Calculated properties

1. tetragonal Al9Sc2Mg (space group P4/mmm), neutral Al antisite on the Sc site (Al_{Sc}), 48-atom supercell, referenced to the pure elements: DFT (PBEsol) formation energy 2.23 eV
2. rhombohedral B6Sb (space group R-3m): DFT (PBEsol) static dielectric constant 9.4